Computed values

Calculations on Ti$_{4}$PdPt [P4/mmm, no. 123] with r²SCAN yield a unscreened plasma energy of free electrons of 4.74 eV, a least unscreened plasma energy over polarisations of 3.63 eV, a lowest plasmon of 11.47 eV, a plasmonic quality −ε1/ε2 at 633 nm of 0.19, a sunlight absorbed by an opaque piece of 39 % and a daylight through a 10 nm film of 19 %.
Calculations on NbWIr$_{2}$ [Pmmm, no. 47] with r²SCAN yield a unscreened plasma energy of free electrons of 7.60 eV, a least unscreened plasma energy over polarisations of 7.38 eV, a lowest plasmon of 13.77 eV, a sunlight absorbed by an opaque piece of 37 %, a daylight through a 10 nm film of 13 % and a width of hyperbolic range of 0.00 eV.